Calculated properties

Task: estimate the RPBE ΔSCF on r²SCAN+rVV10 geometries result for a surface Si atom (bonded to 4 Ni, and to In of the adsorbate; level with the adsorbate-free surface's top heavy atom; one of 2 alike) beside reacted InMe3 (split into CH3In (on Ni and Si) and 2 × CH3 (on Si)) on bare Pnma-NiSi(010) (shortest cell edge along b) (coverage 0.89 per nm²) (remark: its lab check passed, but had no case like this; the thin slab distorts; the surface is metastable, as it has a lower form; other products may be lower).
Answer: core-level Si 2p3/2 binding energy (from the Fermi level, calibrated to one measured line) 99.24 eV and core-level Si 2p3/2 binding-energy shift (relative to the substrate's own line) -0.43 eV

Q: What does DFT-r2SCAN give for Cu on Rh's site at the antiphase boundary on (110) in RhAl [Pm-3m] (with a shift of 1/2[1-11], after sliding sideways from the ideal structure) (remark: not checked against measurements)?
A: The segregation energy (on the site nearest the fault plane, negative if bound) is -0.813 eV.

Q: What does transition-state theory on rev-vdW-DF2//r²SCAN+rVV10 give for the reaction Mo(CO)5* + H2 → Mo(CO)5(H2) (which leaves the surface) on OH-terminated amorphous SiO2 (4.1 groups/nm²) with Mo(CO)5* from Mo(CO)6 adsorption (CO given off as the byproduct) (1.45 nm² cell, gas at 10 Pa) (remark: not checked against measurements; one patch of a glass that a learned potential made; the slab has a lower form)?
A: The Arrhenius activation energy of the reaction from the adsorbed state (250 °C) is 0.45 eV, the log10 of the rate constant of the reaction from the adsorbed state in s⁻¹ (250 °C) is 6.4, the log10 of the reverse rate constant in s⁻¹ (250 °C) is 10.4, the Arrhenius activation energy of desorption of the gaseous product (250 °C) is 0.60 eV, the log10 of the rate constant of desorption of the gaseous product in s⁻¹ (250 °C) is 12.2 and the log10 of the reaction probability per collision (250 °C) is -4.6.

Q: What does optB88-vdW//rev-vdW-DF2 give for SiFI3(ads) on NbSi2(10-12) with Si termination (remark: the same calculation in rev-vdW-DF2 missed its lab check on binding energies)?
A: The harmonic free energy of adsorption at 10 Pa (200 °C) is 0.53 eV, the harmonic free energy of adsorption at 10 Pa (300 °C) is 0.79 eV and the harmonic free energy of adsorption at 10 Pa (400 °C) is 1.06 eV.

Q: What does r²SCAN with a full core hole give for an O atom (neighbours Zn at 1.92 Å (which has 4 O), Zn at 1.97 Å (6 O), In at 2.12 Å (5 O), Ga at 2.17 Å (6 O); 2.95 Å from the defect) at an O vacancy (charge 0; the missing O was bonded to 1 In, 1 Ga and 2 Zn; nearest metals Zn at 1.8 Å, Ga at 2.1 Å, In at 2.5 Å, Zn at 2.6 Å and Zn at 2.9 Å) in amorphous 1:1:2 indium-gallium-zinc oxide (1 eV broadening, energy scale calibrated to ZnO's measured peak) (remark: not checked against measurements; a learned potential made the glass)?
A: The peak cross-section of the O K-edge absorption (1st of 3 peaks) is 1.15 Mb, the peak cross-section of the O K-edge absorption (2nd of 3 peaks) is 0.78 Mb and the peak cross-section of the O K-edge absorption (3rd of 3 peaks) is 0.46 Mb.

Q: What does ωB97M-V//ωB97X-D3(BJ) give for the gas-phase dissociation PCl2(OEt) → PCl(OEt) + Cl (remark: not checked against measurements)?
A: The bond dissociation energy at 0 K is 3.64 eV.

Q: What does DFT-PBEsol give for a Cu atom occupying an In lattice site in bixbyite In2O3 (S6-symmetric In site, neutral, 2 unpaired electrons)?
A: The on-site force constant of Cu (softest direction) is 10.0 eV/Å², the on-site force constant of Cu (intermediate direction) is 13.0 eV/Å² and the on-site force constant of Cu (stiffest direction) is 13.0 eV/Å².

Task: estimate the binary-encounter-Bethe (BEB) theory on Hartree-Fock orbitals with an ωB97M-V threshold result for gaseous GeCl2(py) (name: dichloro(pyridine)germanium) (remark: not checked against measurements).
Answer: total electron-impact ionization cross section at 70 eV 21.3 Å², total electron-impact ionization cross section at 100 eV 20.5 Å², total electron-impact ionization cross section at 200 eV 16.0 Å², total electron-impact ionization cross section at 500 eV 9.27 Å² and total electron-impact ionization cross section at 1000 eV 5.59 Å²

Task: estimate the RPBE//rev-vdW-DF2 result for the surface dissociation step HCN* + * → CN* + H* on N/Ti-terminated TiN(100) (remark: not checked against measurements).
Answer: reaction energy (each species adsorbed separately) -0.08 eV

Task: estimate the HSE06 ΔSCF on r²SCAN+rVV10 geometries result for a C atom (in C4H8O; bonded to 3 H and C) of reacted butanal (inserted into a surface Si-Si bond) on Cl/Si(100)-(2×1) (1 ML, one Cl per dimer atom) (coverage 0.85 per nm²) (remark: other products may be lower).
Answer: core-level C 1s binding energy (from the vacuum level of the adsorbate-free surface, calibrated to one measured line) 289.95 eV

Task: estimate the LDA on r²SCAN+rVV10 geometries result for a free-standing (100) film of 6 cation layers cut from non-polar orthorhombic (Pbcn) HfO2 (indexed on a 4.9 × 5.7 × 5.2 Å cell, with 2 H2O taken up on each face per 30 Å² cell) (remark: the same calculation in r2SCAN+rVV10 missed its lab check).
Answer: surface energy (mean of both faces, relative to the crystal and free H2O at 0 K) -0.38 J/m² and energy change from the bare film (per H2O taken up, negative if favorable) -2.320 eV

Task: estimate the scalar-relativistic r²SCAN result for an isolated pair of neutral Ag and Au atoms (lowest electronic state found, the interaction energy over the bare nuclei's repulsion) (remark: not checked against measurements).
Answer: screening function (1.5 Å apart) 0.000921, screening function (1.6 Å apart) 0.000610, screening function (1.8 Å apart) 0.000224, screening function (2 Å apart) 3.02e-05, screening function (2.2 Å apart) -6.1e-05 and screening function (2.4 Å apart) -9.84e-05